Simulation summary

transition-state theory on r²SCAN+rVV10 gives the reaction C5H9O2* → C5H9O* + O* at a full inhibitor layer of pivalic acid (bound by tBuCOOH → C5H9O2* + ½ H2; 3.9 per nm²) on TiN (100), bare (lateral cell area: 1.78 nm²) (remark: this method missed its lab check on layers' densities and losses; the products may lie far above their lowest places; with estimated vibrations) a log10 of the reverse rate constant in s⁻¹ (250 °C) of 11.9.
transition-state theory on r²SCAN+rVV10 gives the reaction [C4H7O]* + MoO2Cl2 → Cl* + [C4H7O]MoO2Cl* at a full inhibitor layer of butanal (bound by butanal → C4H7O* + ½ H2; 3.8 per nm²) on Ru (0001), bare (surface cell area 1.57 nm², p = 10 Pa) (remark: not checked against measurements; from a constrained structure, not a true saddle; with estimated vibrations) a log10 of the reverse rate constant in s⁻¹ (400 °C) of 11.8.